Calculated properties

We ran DFT-r2SCAN on NiSc₃ (Immm) and found that its ε2^inter(3 eV) is 11 and its ε2^inter(5 eV) is 5.5.